DFT results

Task: estimate the r2SCAN+rVV10 result for Ag2LiS4Sb(112) surface (space group I-4).
Answer: γ_surf 0.47 J m⁻²

Q: What does r2SCAN meta-GGA give for the (010) surface of ZnC2O4 (space group P21/c)?
A: The γ_surf is 0.25 J m⁻².

Task: estimate the r2SCAN+U result for Ca7Mn8O48Si17(011) surface (space group P1) (remark: perhaps lowered by a distortion).
Answer: γ_surf 1.09 J m⁻²

Q: What does r2SCAN meta-GGA give for Fe4Si2Zr(211) surface (space group Pnnm)?
A: The γ_surf is 2.14 J m⁻².

Task: estimate the r2SCAN+rVV10 result for Be3Cd2SSe4(20-1) surface (space group P2_1).
Answer: γ_surf 0.52 J m⁻²

Task: estimate the r2SCAN meta-GGA result for chalcopyrite In0.5Ga0.5Sb(110) surface.
Answer: γ_surf 0.49 J m⁻²

Task: estimate the r2SCAN meta-GGA result for Cd4Ni(411) surface (space group Im-3m) (no spin).
Answer: γ_surf 0.87 J m⁻²

Q: What does r2SCAN meta-GGA give for luzonite Ga0.75Al0.25As(100) surface?
A: The γ_surf is 0.96 J m⁻².

Q: What does r2SCAN meta-GGA give for the (130) surface of Cu7TiTa7TcN16 (space group C2/m)?
A: The γ_surf is 1.15 J m⁻².

Task: estimate the r2SCAN meta-GGA result for SZr(20-1) surface (space group C2/m).
Answer: γ_surf 0.78 J m⁻²

Q: What does r2SCAN meta-GGA give for CoNbP(210) surface (space group Pnma)?
A: The γ_surf is 1.99 J m⁻².

Task: estimate the r2SCAN meta-GGA result for the (110) surface of HfPtSn (space group F-43m).
Answer: γ_surf 1.96 J m⁻²

Task: estimate the r2SCAN+U result for Al3O6V(11-26) surface (space group R-3).
Answer: γ_surf 1.84 J m⁻²

Task: estimate the r2SCAN meta-GGA result for BaCe2Ir5(0001) surface (space group R-3m) (another cut).
Answer: γ_surf 0.15 J m⁻²

Task: estimate the r2SCAN meta-GGA result for Ir2O9Sr4Zr(11-20) surface (space group P321).
Answer: γ_surf 0.85 J m⁻²

Q: What does r2SCAN+rVV10 give for HfLu2S6Sn(013) surface (space group Fdd2)?
A: The γ_surf is 0.61 J m⁻².